Computed values

the gas-phase reaction SiMe3Cl + H2O → SiMe2Cl(OH) + CH4 was studied in r2SCAN-D4//PBE0-D3(BJ), where its enthalpy of reaction at 298 K equals -107.7 kJ mol⁻¹. Within r2SCAN+rVV10//PBE0-D3(BJ), the gas-phase reaction cyclo[CH2CH2CH2CH2CH2] → cyclo[CH2CH2CH2CHCH] + H2 (remark: not checked against measurements) is found to have an enthalpy of reaction at 298 K of 115.7 kJ mol⁻¹. the gas-phase reaction Br2 → 2 Br was studied in ωB97M-V//PBE0-D3(BJ) in PySCF (remark: not checked against measurements), where its enthalpy of reaction at 298 K equals 176.3 kJ mol⁻¹. the gas-phase reaction HfCp2Me2 + HF → HfCp2MeF + CH4 was studied in PBE0-D3(BJ), where its enthalpy of reaction at 298 K equals -207.1 kJ mol⁻¹ and its reaction entropy at 298 K and 1 bar equals 1 J/(mol K). Within ωB97M(2)//PBE0-D3(BJ), the gas-phase reaction ZnMe(NEtMe) → ZnMe(NHMe) + C2H4 (remark: not checked against measurements) is found to have an enthalpy of reaction at 298 K of 85.8 kJ mol⁻¹. the gas-phase reaction Al(CH3CH(CH2)CH3)2(iPr-amd) → Al(CH3CH(CH3)NC(CH3)NCHCH3)(CH3CH(CH2)CH3)2 + CH3 (iPr-amd: N,N'-diisopropylacetamidinate) was studied in ωB97M(2)//PBE0-D3(BJ) (remark: not checked against measurements), where its enthalpy of reaction at 298 K equals 332.3 kJ mol⁻¹. the gas-phase reaction Zn(C2H5)(acac) → Zn(C2H5) + acac (acac: acetylacetonate) was studied in r2SCAN+rVV10//PBE0-D3(BJ) (remark: not checked against measurements), where its enthalpy of reaction at 298 K equals 397.2 kJ mol⁻¹. Within optB88-vdW//PBE0-D3(BJ), the gas-phase reaction SiI3OCH(CH2N(CH3)2)(CH3) → SiIOCH(CH2N(CH3)2)(CH3) + I2 (remark: not checked against measurements) is found to have an enthalpy of reaction at 298 K of 191.0 kJ mol⁻¹. the gas-phase reaction CoCp(CO) + SiH3NHSiH3 → CoH(N(SiH3)2)Cp(CO) (second reactant: a molecular model of an imide bridge; surface modeled: silicon nitride) was studied in PW6B95-D3(BJ)//ωB97X-D3(BJ) (remark: not checked against measurements), where its ΔH_rxn at 298 K equals 34.9 kJ mol⁻¹. Within CCSD(T)//PBE0-D3(BJ), the gas-phase reaction SnEt4 + H2S → SnEt3(SH) + C2H6 (remark: not checked against measurements) is found to have an enthalpy of reaction at 298 K of -92.6 kJ mol⁻¹. Within PBE0-D3(BJ), the gas-phase reaction SiH4 + HF → SiH3F + H2 is found to have an enthalpy of reaction at 298 K of -100.1 kJ mol⁻¹ and a reaction entropy at 298 K and 1 bar of -9 J/(mol K). the gas-phase reaction SiH2(NMe2)2 + H2O → SiH2(NMe2)(OH) + HNMe2 was studied in CCSD(T)//PBE0-D3(BJ) (remark: not checked against measurements), where its enthalpy of reaction at 298 K equals -36.3 kJ mol⁻¹. Within PW6B95-D3(BJ)//ωB97X-D3(BJ), the gas-phase reaction Si(OCH3)3(CH2CH2CH3) + Si(OH)(NH2)3 → Si(NH2)3(OSi(OCH3)2(CH2CH2CH3)) + CH3OH (second reactant: a molecular model of a silanol on nitride; surface modeled: silicon nitride) (remark: not checked against measurements) is found to have a ΔH_rxn at 298 K of -29.2 kJ mol⁻¹. Within r2SCAN-D4//PBE0-D3(BJ), the gas-phase reaction RhHBr2 → RhBr + HBr (remark: not checked against measurements; a ground state's spin is unsure; spin-orbit coupling is treated only roughly; the program warned about an electronic state) is found to have an enthalpy of reaction at 298 K of 159.5 kJ mol⁻¹. the gas-phase reaction HfCpCl3 + SiH3NHSiH3 → Hf(N(SiH3)2)CpCl2 + HCl (second reactant: a molecular model of an imide bridge; surface modeled: silicon nitride) was studied in PW6B95-D3(BJ)//ωB97X-D3(BJ) (remark: not checked against measurements), where its ΔH_rxn at 298 K equals 62.1 kJ mol⁻¹. the gas-phase reaction Si(CH3)2(N(CH3)2)2 + Si(OCH3)(OSiH3)3 → Si(CH3)2(OCH3)(N(CH3)2) + Si(OSiH3)3(N(CH3)2) (second reactant: a molecular model of a methoxy group; surface modeled: silica) was studied in ωB97M-V//ωB97X-D3(BJ) (remark: not checked against measurements), where its ΔH_rxn at 298 K equals -5.6 kJ mol⁻¹, its reaction Gibbs free energy (T = 100 °C, p = 1 bar) equals -8.2 kJ mol⁻¹, its reaction Gibbs free energy (T = 200 °C, p = 1 bar) equals -9.3 kJ mol⁻¹, its reaction Gibbs free energy (T = 300 °C, p = 1 bar) equals -10.5 kJ mol⁻¹ and its reaction Gibbs free energy (T = 400 °C, p = 1 bar) equals -11.7 kJ mol⁻¹. Within PBE0-D3(BJ)//ωB97X-D3(BJ), the gas-phase reaction HN(CH3)2 + Si(NH2)4 → NH3 + Si(NH2)3(N(CH3)2) (second reactant: a molecular model of an amino group; surface modeled: silicon nitride) (remark: not checked against measurements) is found to have a ΔH_rxn at 298 K of 1.6 kJ mol⁻¹. Within r2SCAN-D4//PBE0-D3(BJ), the gas-phase reaction TeH(NEtMe) → TeH2 + MeN=CHMe (remark: not checked against measurements) is found to have an enthalpy of reaction at 298 K of 19.4 kJ mol⁻¹. the gas-phase reaction SeHEt → Se + C2H6 was studied in r2SCAN-D4//PBE0-D3(BJ) (remark: not checked against measurements), where its enthalpy of reaction at 298 K equals 159.7 kJ mol⁻¹. the gas-phase oxidative addition of HCl to RhCl(PF3)2 to form RhHCl2(PF3)2 was studied in PW6B95-D3(BJ)//ωB97X-D3(BJ) (remark: the same calculation in ωB97M-V missed its lab check on transition metals' reaction enthalpies), where its ΔH_rxn at 298 K equals -52.0 kJ mol⁻¹. the gas-phase reaction between RuO4 and SiH4 yielding the addition product RuO2(SiH3O)(OH) was studied in PW6B95-D3(BJ)//ωB97X-D3(BJ) (remark: not checked against measurements), where its ΔH_rxn at 298 K equals -318.3 kJ mol⁻¹. the gas-phase reaction Y(tBu)3 → YH(tBu)2 + Me2C=CH2 was studied in PBE0-D3(BJ) (remark: not checked against measurements), where its enthalpy of reaction at 298 K equals 101.6 kJ mol⁻¹ and its reaction entropy at 298 K and 1 bar equals 192 J/(mol K). the gas-phase reaction AlH2(MeCp) → AlH + cyclo[C(CH3)CHCH2CHCH] was studied in r2SCAN+rVV10//PBE0-D3(BJ) (remark: not checked against measurements), where its enthalpy of reaction at 298 K equals 233.3 kJ mol⁻¹. the gas-phase reaction Al(CH3CH(CH2)CH3)2(Me-amd) → Al(CH3CH(CH2)CH2)(Me-amd) + CH3CH(CH3)CH3 (Me-amd: N,N'-dimethylacetamidinate) was studied in ωB97M-V//PBE0-D3(BJ) (remark: not checked against measurements), where its enthalpy of reaction at 298 K equals 93.9 kJ mol⁻¹.